Simulation summary

Q: What does DD-r²SCAN + one-dimensional multiphonon theory with HSE06 coupling give for Sb on Si's site next to interstitial Si in diamond cubic Si (space group Fd-3m) (net spin 0 μB at charge +3 and 1 μB at charge +2, in a metastable form at charge +2) (remark: the pair isn't bound at some charges; the carrier changes its orbital on the way; such values missed their lab check badly, and real capture can be far faster)?
A: The σ_p (direct multiphonon, 300 K, q = +2) is 2.5e-18 cm².

Q: What does rev-vdW-DF2 give for the reaction CH3N(CH2)CH2* → CH3N(CH)CH2* + H* on Al-terminated Ni2Al3(10-11) (remark: not checked against measurements)?
A: The ΔE of reaction with adsorbates at infinite separation is 0.28 eV.

Task: estimate the r2SCAN result for Cr at the Σ17 (530)[001] symmetric tilt grain boundary in bcc Mo (substituting on the most open Mo site, one solute atom per 0.87 nm²) (remark: this method missed its lab check).
Answer: impurity segregation energy with respect to the substitutional position in bulk Mo (negative = attractive) 0.12 eV

Q: What does r²SCAN+rVV10 give for one F atom on free-standing monolayer h-BN with a 21.8° tilt grain boundary of pentagons and heptagons containing N–N bonds (relaxed defect has out-of-plane asymmetry, one face labeled upper, at the transition state for passing through it) (remark: bonds of the sheet break open)?
A: The ω_max of the guest (harmonic, fixed sheet) is 942 cm-1, the 2nd highest harmonic vibrational frequency of the guest (sheet fixed) is 415 cm-1 and the frozen-sheet harmonic wavenumber, 3rd highest guest mode, signed (negative for imaginary) is -201 cm-1.

Q: What does HSE06 ΔSCF on r²SCAN+rVV10 geometries give for an O atom (bonded to C, and to Zr of the surface) of intact adsorbed EtCOOH on clean m-ZrO2(-111) (adsorbed at an areal density of 0.75/nm²) (remark: its lab check passed, but had no case like this; at best metastable, as a reacted form is lower; a bond of the surface opens)?
A: The O 1s binding energy (referenced to the vacuum level of the adsorbate-free surface, calibrated to one measured line) is 536.13 eV and the O 1s chemical shift referenced to the substrate's own O 1s line is 0.96 eV.

Task: estimate the rev-vdW-DF2 result for the reaction IrCl(CO)3* → IrCl(CO)2* + CO* on Si-terminated IrSi(011) (axes b < a < c) precovered with 7.6 CH3 per nm² (1.57 nm² of surface per periodic cell) (remark: this method missed its lab check on clean surfaces' barriers; an adsorbed state may be short-lived; the layer rearranges into a higher form than its reference, and a lower one may exist).
Answer: forward activation barrier from the adsorbed reactant 0.72 eV

Q: What does PBEsol ΔSCF on r²SCAN+rVV10 geometries give for a Si atom (in SiH3; bonded to 3 H, and to C of the surface) of reacted SiH4 (split into SiH3 (on C) and H (on C)) on hydrogen-free diamond(100) (2×1) symmetric-dimer surface (adsorbed at an areal density of 0.99/nm²) (remark: its lab check passed, but had no case like this; other products may be lower)?
A: The Si 2p3/2 binding energy (referenced to the vacuum level of the adsorbate-free surface, calibrated to one measured line) is 105.90 eV.

Q: What does DD-PBE0 on HSE06 geometries give for a Zr_Al-Ti_Al pair in wurtzite aluminium nitride (charge 0, spin 1, about Cs symmetry, nucleus: N with 2 Al at 1.83 Å, 1 Zr at 2.03 Å and 1 Ti at 2.10 Å, 2.1 Å from the atom with the most spin) (remark: the ground state is unsure)?
A: The isotropic part of the nitrogen-14 hyperfine tensor is -3.24 MHz, the ¹⁴N dipolar HFCC A_dip (A∥ = A_iso + 2A_dip) is -1.26 MHz, the ¹⁴N NQCC is -1.05 MHz and the ∫(ρ↑ − ρ↓) dV over the atom's Voronoi cell is 0.084 electrons.